When TaNiGe in Pnma, orthorhombic is calculated with DFT-r2SCAN, the volume is 14 Å³ per atom.
We ran DFT-r2SCAN on TaW2CN2 in C2, monoclinic (at p = 5 GPa) and found that its lowest optical phonon at the zone centre (negative if imaginary) is 186.8 cm⁻¹.
When Co2Fe7 in P-31m, trigonal is calculated with TM, the density of states within about 0.2 eV of the Fermi level is 1.597 states/eV per atom.
When BaMgAl3 in I-4m2 (+1% uniaxial strain along [100]) is calculated with optB88-vdW, the volume is 26 Å³ per atom.
We ran rev-vdW-DF2 on CuCd2InS4 in I-42m, tetragonal and found that its volume is 24 Å³ per atom.
We ran DFT-HSE06 on HfCdZn in P4/nmm, tetragonal (cell parameters taken from HfAgZn) and found that its calculated band gap is 0.0 eV.
We ran MACE-MPA-0 (machine-learned potential) on MgCdHg2Te4 in Cm (remark: without LO-TO splitting) and found that its highest zone-center phonon is 223 cm⁻¹.
We ran MACE-MPA-0 (machine-learned potential) on ordered Al0.5In0.5P0.25As0.25Sb0.5 in Fmm2, orthorhombic (remark: without LO-TO splitting) and found that its highest zone-center phonon is 361 cm⁻¹.